| crystal | case | functional | remark | binding energy of the Cl 2p3/2 photoemission line (zero at the Fermi level, calibrated using one measured line) [eV] |
|---|---|---|---|---|
| Ir(111), with a quarter layer of O in fcc hollows (2×2) | Cl atom (bonded to Mo, and to Ir of the surface; Cl-Mo 2.64 Å, Cl-surface Ir 2.43 Å) of intact adsorbed MoOCl4, coverage 0.98 per nm² | r2SCAN ΔSCF on r2SCAN+rVV10 geometries | its lab check passed, but had no case like this; at best metastable, as a reacted form is lower | 197.81 |